1. Janus SnSSe (space group P3m1), +1% biaxial strain parallel to (0001): PBE+D3(BJ) ε_⊥ (normal to the (0001) plane) -1.071 %
2. MgZnO2 (space group P-6m2), +2% biaxial strain in the (0001) plane: DFT (PBEsol) ε_⊥ (normal to the (0001) plane) -1.696 %
3. hexagonal intermetallic Ti2Ga (space group P63/mmc), -1.5% biaxial strain parallel to (0001): DFT (PBEsol) ε_⊥ (normal to the (0001) plane) 0.862 %
4. HfSiC2 (space group P3m1), +0.8% biaxial strain in the (0001) plane: DFT (PBEsol) ε_⊥ (normal to the (0001) plane) -0.912 %
5. trigonal ordered In0.5Ga0.5N (space group P3m1), -3% biaxial strain parallel to (0001): DFT (PBEsol) ε_⊥ (normal to the (0001) plane) 1.800 %
6. trigonal SrAlSiH (space group P3m1), -2.25% biaxial strain parallel to (0001): DFT (PBEsol) ε_⊥ (normal to the (0001) plane) 1.927 %
7. hexagonal lanthanum oxysulfide, +4.5% biaxial strain parallel to (0001): DFT (PBEsol) ε_⊥ (normal to the (0001) plane) -3.961 %
8. rhombohedral Al4C3 (space group R-3m), +0.5% biaxial strain in the (0001) plane: DFT (PBEsol) ε_⊥ (normal to the (0001) plane) -0.147 %
9. hexagonal intermetallic YGa2 (space group P6/mmm), +2.4% biaxial strain parallel to (0001): DFT (PBEsol) ε_⊥ (normal to the (0001) plane) -5.775 %
10. trigonal indium gallium aluminum nitride InGaAlN3 (space group P3m1), -2.4% biaxial strain parallel to (0001): DFT (PBEsol) ε_⊥ (normal to the (0001) plane) 1.192 %
11. Ti2AlN MAX phase, -3% biaxial strain parallel to (0001): DFT (PBEsol) ε_⊥ (normal to the (0001) plane) 1.839 %
12. InBPSb (space group R3m), +3% biaxial strain in the (0001) plane: DFT (PBEsol) ε_⊥ (normal to the (0001) plane) -1.142 %